formula  symmetry  case  method  remark  result
tungstenite (WS2)  No. 194  N–Nb complex (N_S–Nb_W), 2H polytype, at the measured lattice, charge 0, Cs symmetry, local vibrational mode: the 3rd highest of 5  RPBE  -  vibrational frequency in the harmonic approximation 575 cm^-1
α-quartz SiO2(0001) surface with 9.7 geminal silanols/nm²  -  those unreacted O-H bonds that were held in place (8 per cell) around the step O-H* + HfCl4 → O-HfCl3* + HCl, cell area 1.4 nm²  finite-field PBEsol  not checked against measurements; the product may have lower forms; each bond is taken as a local mode  summed IR stretch intensity (after the step, E ⊥ surface) 28 km/mol
Cr interstitial in hydrogenated amorphous silicon nitride (a-SiN:H, 20 at.% H)  -  for q = +2, averaged over cells with only the lowest-energy site of each counted  DFT-r2SCAN  this method missed its lab check; the glass is a bond-switching model; the guest binds to a flaw of the glass in some cells  nearest-neighbor distance of Cr 1.98 Å
ZnO  No. 186  wurtzite, (0001)[1-100] shear at a fixed hydrostatic pressure of 8 GPa, other stress components relaxed, stress and strain relative to the hydrostatic state  DFT-PBEsol  -  Cauchy shear stress at 1.4% shear strain 0.42 GPa; Cauchy shear stress at 3.5% shear strain 1.05 GPa; Cauchy shear stress at 7% shear strain 2.06 GPa; Cauchy shear stress at 10.5% shear strain 2.99 GPa; Cauchy shear stress at 14% shear strain 3.80 GPa; Cauchy shear stress at 17.5% shear strain 4.51 GPa